First-principles data

PBEsol gives AgBaBr3 [C2/m] an electron effective mass m* of 0.31 m_0.
r²SCAN predicts that MgGeP2O8 [C2/m] has an electron effective mass m* of 0.59 m_0.
optB88-vdW gives WCaS4 [I41/a] an electron effective mass m* of 0.85 m_0.
r²SCAN predicts that Pb3CdS3Se [R3m] has an electron effective mass m* of 0.67 m_0.
PBEsol+D3 predicts that InCuBe2S4 [I-42m] has an electron effective mass m* of 0.24 m_0.
rSCAN gives KGaH2 [Cmcm] an electron effective mass m* of 0.14 m_0.
LDA predicts that SnCdNa2Te4 [I-4] has an electron effective mass m* of 0.19 m_0.
HSE06 gives CdLi4N2 [R-3m] an electron effective mass m* of 0.55 m_0.